## arsenic telluride in Cmc2$_1$, no. 36, (010) face
r2SCAN+D4 results
surface formation energy: 0.20 J/m^2

## CrSi4O11 in P1
r2SCAN+U+rVV10 results
net spin moment: 0.00 Bohr magnetons per atom

## AlFeLiH$_6$ in P31c, no. 159, (10$\bar{1}$0) face, treated as non-magnetic
r2SCAN results
surface formation energy: 0.78 J/m^2

## Cu$_3$Y$_2$As$_4$ in P4/nmm, no. 129
r2SCAN+rVV10 results
ρ: 6.97 g/cm^3
formation energy ΔE$_{cp}$ relative to the most competing phases: 8 meV per atom
E$_{coh}$ per atom: 4.54 eV per atom
total DOS at the Fermi energy: 0.20 per eV per atom